Calculated properties

We ran HSE06 ΔSCF on r²SCAN+rVV10 geometries on a P atom (in PH2; bonded to 2 H, and to C of the surface) of reacted PH3 (split into PH2 (on C) and H (on Si)) on 4H-SiC (11-20), clean (adsorbed at an areal density of 0.93/nm²) (remark: its lab check passed, but had no case like this; other products may be lower) and found that its core-level P 2p3/2 binding energy (from the vacuum level of the adsorbate-free surface, calibrated to one measured line) is 136.65 eV.

We ran r²SCAN ΔSCF on r²SCAN+rVV10 geometries on a P atom (in C4H10O3P; bonded to 3 O and C) of reacted BuPO3H2 (split into C4H10O3P (on Ti) and H (on Ti)) on bare TiN (100) substrate (adsorbed at an areal density of 0.56/nm²) (remark: its lab check passed, but had no case like this; other products may be lower; the hole is probably overscreened in this small cell) and found that its core-level P 2p3/2 binding energy (from the Fermi level, calibrated to one measured line) is 133.57 eV.

When a P atom (bonded to 3 Cl, and to Ir of the surface) of intact adsorbed PCl3 on bare Ir(111) (coverage 0.98 per nm²) is calculated with r²SCAN ΔSCF on r²SCAN+rVV10 geometries (remark: its lab check passed, but had no case like this; at best metastable, as a reacted form is lower), the core-level P 2p3/2 binding energy (from the Fermi level, calibrated to one measured line) is 132.41 eV.